We ran DFT-HSE06 on CuGaMg₂S₄ (I-4) and found that its ΔHf is -1.14 eV/atom.
We ran DFT-r2SCAN on RuTaTi₂ (P4/mmm) and found that its phonon resistivity ρph perpendicular to c at T = 300 K is 25.06 uOhm cm, its e-ph resistivity at 300 K (I ∥ c) is 51.52 uOhm cm, its EPC constant λ is 0.723 and its electron mean free path λ (300 K) is 3.685 nm.
When Cd₄S₅Zn (I-4m2) is calculated with DFT (LDA), the ΔHf is -0.73 eV/atom.
When CGe₃Sn₂ (P3m1) ((10-10) plane strained biaxially by +2.4%) is calculated with DFT-PBEsol, the lowest Γ-point phonon frequency excluding acoustic modes (imaginary reported as negative) is 44.49 1/cm.